DFT results

Task: estimate the HISS result for the Mg-Y-Cu compound MgY₂Cu in #123.
Answer: volume 24.9 Å³ per atom

Task: estimate the GGA-PBEsol result for the Nb-Mo-Ru-Pt compound NbMoRuPt in #40.
Answer: lowest optical phonon at the zone centre (negative if imaginary) 56.93 cm⁻¹

Q: What does r²SCAN give for Al₂SSe₂ in #12?
A: The density is 3.971 g/cm³, the mean distance to the nearest neighbour is 2.422 Å, the lattice constant a is 6.225 Å, the lattice constant b is 11.02 Å, the lattice constant c is 6.240 Å and the β of the conventional cell is 107.7 °.

Task: estimate the HISS result for the Rh-In compound Rh₂In₃ in #164 (-2.4% uniaxial strain along [0001]).
Answer: volume 18.7 Å³ per atom